Computed values

compound; symmetry; method; calculated difference between the minimum direct gap and the fundamental gap with the optimally tuned hybrid functional [eV]
Rb6(TeO3)TeF2; R3m; an optimally tuned hybrid (PBE-based, with a spin-orbit correction); 0.09
InGeS; R-3m; an optimally tuned hybrid (PBE-based, with a spin-orbit correction); 0.00
rosiaite-type SrSb2O6; -; an optimally tuned hybrid (PBE-based, with a spin-orbit correction); 0.22
orthorhombic InS; Pnnm; an optimally tuned hybrid (PBE-based, with a spin-orbit correction); 0.60
CsInSBr2; Cmce; an optimally tuned hybrid (PBE-based, with a spin-orbit correction); 0.05
CuScS2; P3m1; an optimally tuned hybrid (PBE-based, with a spin-orbit correction); 0.77
GaSbO4; P2/c; an optimally tuned hybrid (PBE-based, with a spin-orbit correction); 0.03
ScTeI; Pmmn; an optimally tuned hybrid (PBE-based, with a spin-orbit correction); 0.03
SrBiAlO4; Cm; an optimally tuned hybrid (PBE-based, with a spin-orbit correction); 0.11
Li4CdP2; Pmm2; an optimally tuned hybrid (PBE-based, with a spin-orbit correction); 0.13
elpasolite Cs2AgSbCl6; -; an optimally tuned hybrid (PBE-based, with a spin-orbit correction); 1.07
Ga4Al2O9; C2/m; an optimally tuned hybrid (PBE-based, with a spin-orbit correction); 0.06